DFT results

crystal, space group, method, V/N [Å^3/atom]
tetragonal Sr15LaBiCr15O64, P-4, DFT-r2SCAN, 14